Zn20Ge2Si18AsN39 [P1] (element: As, hole: whole) was studied in r2SCAN, with a whole hole, where its first inflection of the As K edge with a whole hole equals 11886.3 eV, its first peak of the As K edge with a whole hole equals 11895.8 eV, its cross-section at the first peak of the As K edge with a whole hole equals 0.0248 Mb and its tallest peak of the As K edge with a whole hole equals 11895.8 eV.